Computed values

O$_{4}$SrTe (Pbcn, orthorhombic) was studied in the study of doping limits (r2SCAN, against HSE06's band edges), where its p-type pinning energy relative to the VBM equals 1.20 eV. Dy2TeS2 (Immm) was studied in DD-RSH-CAM (remark: 4f levels left out), where its calculated band-gap energy equals 2.9 eV. Within r2SCAN+D4, STaTe (P2$_{1}$/m, monoclinic) is found to have a V/N of 24 Å³/atom. Within r2SCAN, Ca$_{3}$GaO (calcium gallium oxide) (Pm$\bar{3}$m, cubic) is found to have a largest local moment of 0.22 μB, a net magnetization of 0.00 T, a magnitude of the spin polarisation of the Fermi-level density of states of 0.00 % and a magnetic energy difference ΔE = E$_{other}$ − E$_{FM}$ (lowest-energy other order) of -12 meV per magnetic atom.